Calculated properties

We ran HSE on the (10-11) surface of Rh2AgSn4 in R-3m (10.9 Å film) (remark: doubtful: it includes the strain energy of another functional's geometry) and found that its surface energy is 0.9 J/m2.